Computed values

[HSE06] monoclinic HfO2 in P21/c, Mn on Hf's site, charge +1, spin 2, about C1 symmetry, nucleus: O with 1 Mn at 2.07 Å and 3 Hf at 2.20 to 2.54 Å, 2.07 Å from the atom with the most spin (remark: the ground state is unsure): principal component of A(¹⁷O) with the smallest absolute value = -1.91 MHz, intermediate-magnitude principal value of the ¹⁷O hyperfine tensor = 2.33 MHz, ¹⁷O principal hyperfine coupling constant (largest in magnitude) = -11.7 MHz, A_iso^core(¹⁷O) = 2.45 MHz
[HSE06] α-quartz SiO₂, Ir dopant on a Si site (Ir_Si), charge +2, spin 1/2, about C2 symmetry, nucleus: O with 1 Si at 1.74 Å and 1 Ir at 1.80 Å, 1.8 Å from the atom with the most spin, mean of 2 alike: principal component of A(¹⁷O) with the smallest absolute value = 9.87 MHz, intermediate-magnitude principal value of the ¹⁷O hyperfine tensor = 20.6 MHz, ¹⁷O principal hyperfine coupling constant (largest in magnitude) = -65.6 MHz, A_iso^core(¹⁷O) = 17.8 MHz